Simulation summary

MnPdCu4 in F-43m
functional: v2-sregTM
density of states within about 0.4 eV of the Fermi level: 0.469 states/eV per atom
spin polarisation near the Fermi level: -18.88 %
largest spin moment on one atom: 3.974 μB

monoclinic silver tin antimonide Ag<sub>3</sub>SnSb in #11
functional: HSE06 hybrid DFT
density of states within about 0.4 eV of the Fermi level: 0.316 states/eV per atom

TaMo3Se6Te2 in P1, neutral Mo interstitial, 24-atom cell
functional: DFT-LDA
remark: doubtful: the cells may differ in a second way, such as a distortion that only some of them made, so their differences needn't come from the stated change
density of states within about 0.4 eV of the Fermi level: 0.309 states/eV per atom

PtAu in R-3m, Ni substituting for Pt, 1 in 16
functional: r2SCAN meta-GGA
density of states within about 0.4 eV of the Fermi level: 0.680 states/eV per atom

orthorhombic uranium molybdenum carbide UMoC<sub>2</sub> in #62, tungsten on the molybdenum site, W doping level: 25%
functional: HSE06 hybrid DFT
density of states within about 0.4 eV of the Fermi level: 0.499 states/eV per atom

tetragonal intermetallic Ti<sub>2</sub>PdAl<sub>8</sub> in #123, neutral aluminum vacancy (site 1 of 3), 44-atom simulation cell
functional: r2SCAN meta-GGA
density of states within about 0.4 eV of the Fermi level: 0.438 states/eV per atom

ScTe in P63/mmc
functional: HSE06 hybrid DFT
density of states within about 0.4 eV of the Fermi level: 0.491 states/eV per atom

tetragonal strontium magnesium palladium germanide Sr<sub>2</sub>MgPd<sub>3</sub>Ge<sub>4</sub> in #115, neutral germanium vacancy (site 1 of 3), 30-atom simulation cell
functional: optB88-vdW
density of states within about 0.4 eV of the Fermi level: 0.497 states/eV per atom

rhombohedral iron iridium silicide Fe<sub>3</sub>IrSi<sub>4</sub> in #146, germanium on the silicon site (next to 6 Fe, 1 Ir and 6 Si), 1 out of 16
functional: r2SCAN+rVV10
density of states within about 0.4 eV of the Fermi level: 0.463 states/eV per atom
spin polarisation near the Fermi level: -50.60 %
net spin moment of the cell: 12.4 μB

cubic intermetallic Ag<sub>7</sub>In in #225
functional: r2SCAN meta-GGA
density of states within about 0.4 eV of the Fermi level: 0.230 states/eV per atom

monoclinic intermetallic CaNi<sub>4</sub>Al<sub>8</sub> in #12, neutral antisite calcium on the nickel sublattice, 26-atom simulation cell
functional: DFT-LDA
density of states within about 0.4 eV of the Fermi level: 0.343 states/eV per atom

tetragonal vanadium selenide V<sub>5</sub>Se<sub>4</sub> in #87, silicon on the vanadium site (12-fold site), Si doping level: 6.67%
functional: mTASK
density of states within about 0.4 eV of the Fermi level: 0.445 states/eV per atom

monoclinic intermetallic SrPt<sub>2</sub>In<sub>2</sub> in #11, lanthanum on the strontium site, La doping level: 12.5%
functional: HSE06 hybrid DFT
density of states within about 0.4 eV of the Fermi level: 0.401 states/eV per atom

tetragonal Y<sub>2</sub>TeSe in #99, neutral antisite selenium on the tellurium sublattice, 32-atom simulation cell
functional: OFR2
density of states within about 0.4 eV of the Fermi level: 0.526 states/eV per atom

tetragonal Hf<sub>5</sub>CN<sub>4</sub> in #139
functional: HSE06 hybrid DFT
remark: doubtful
density of states within about 0.4 eV of the Fermi level: 0.216 states/eV per atom

orthorhombic intermetallic Mn<sub>2</sub>Al<sub>3</sub>Ga<sub>3</sub> in #21
functional: DFT (PBEsol)
density of states within about 0.4 eV of the Fermi level: 0.433 states/eV per atom
spin polarisation near the Fermi level: 16.66 %
shear modulus (Hill average): 65.24 GPa
Young's modulus (Hill average): 164.9 GPa
highest zone-centre vibration of the computed cell: 409.8 cm⁻¹
largest spin moment on one atom: 1.960 μB